Compound, Space group, System, Theory, Result
hexagonal MnNiSn, "P6_3/mmc, hexagonal", "(10-10) surface, t_film = 11.2 Å", DFT (PBEsol), electronic DOS in a window of about ±0.2 eV centered on the Fermi energy 0.756 states/eV per atom; spin polarization ratio near the Fermi energy -35.90 %; largest atomic spin magnetic moment 3.451 Bohr magnetons
cubic CaLaPdAu, "F-43m, cubic", "(110) surface, t_film = 5.1 Å", HSE06 hybrid DFT, electronic DOS in a window of about ±0.2 eV centered on the Fermi energy 0.652 states/eV per atom
HfTi2C, Cmmm, "(100) surface, 4.6 Å film", r2SCAN meta-GGA, electronic DOS in a window of about ±0.2 eV centered on the Fermi energy 1.236 states/eV per atom
tetragonal Hf2Ge, "I4/mcm, tetragonal", -, HSE06 hybrid DFT, electronic DOS in a window of about ±0.2 eV centered on the Fermi energy 0.247 states/eV per atom